Crystal & Symmetry & Functional & Lowest q = 0 optical phonon frequency ν$_{opt}$ (minus sign if imaginary) [cm-1] \\
\hline
TaVSi & Pnma & PET-OMat-S (machine-learned potential) & 104.3 \\
Co$_2$Ir$_3$Ru$_2$ & #12 & PET-OMat-S (machine-learned potential) & 90.83 \\
Al$_4$Ni$_2$ScCa & #38 & PET-OMat-S (machine-learned potential) & 141.4 \\
Zn$_3$Mg$_2$S$_4$Se & #44 & MACE-MPA-0+D3(BJ) (machine-learned potential) & 46.35 \\
VSc$_2$C$_2$ & #15 & PBEsol & 143.7 \\
Au$_4$Ta & #139 & PET-MAD-S 1.6 (machine-learned potential) & 41.31 \\
Al5As3Sb2 & Imm2 & PBEsol & 54.97 \\
V8AlGe2 & C2/m & r2SCAN & 145.6 \\